Calculated properties

monoclinic Cr₂TiO₄ in No. 15, neutral titanium-on-chromium antisite, cell size N_atoms = 28
functional: vdW-DF-cx
calculated energy of the lowest unoccupied state relative to the highest occupied state: 0.000 eV

tetragonal TiNbMo₂Al₁₂ in No. 139
functional: LAK
D(E) averaged from about 0.4 eV below to about 0.4 eV above E_F: 0.299 states/eV per atom